## tetragonal PbZrHf2O8 (I-4)
GGA-PBEsol results
remark: doubtful: two programs disagree under PBEsol
hole mass (harmonic mean over directions): 1.809 m_e

## Sc4Au4SnGe3 (P-43m)
PET-OMat-S (machine-learned potential) results
formation energy: -0.71 eV/atom